Relaxed structures from a DFT study of a free-standing 0.66 nm thick (101) film of Pt2Si (I4/mmm); 6 atomic layers, both faces Pt-terminated and cut 0.82 Å above the next Si layer

They can include metastable forms, forms that only their symmetry keeps from distorting, and reference structures, such as a clean host or a free molecule. Many lattices were held, and may come from another functional.

A film (4 Pt and 2 Si atoms), relaxed in PBEsol:
6
Lattice="3.9467 0 0 1.9733 3.5747 0 0 0 19.9" pbc="T T F"
Pt 1.973 1.125 7.756
Si 3.947 2.335 8.256
Pt 1.973 3.499 9.181
Pt 3.947 2.255 10.719
Si 1.973 3.419 11.644
Pt 1.973 1.053 12.144

A film (4 Pt and 2 Si atoms), relaxed in r2SCAN:
6
Lattice="3.9467 0 0 1.9733 3.5747 0 0 0 19.9" pbc="T T F"
Pt 1.973 1.128 7.716
Si 3.947 2.334 8.256
Pt 1.973 3.499 9.167
Pt 3.947 2.255 10.733
Si 1.973 3.42 11.644
Pt 1.973 1.051 12.184
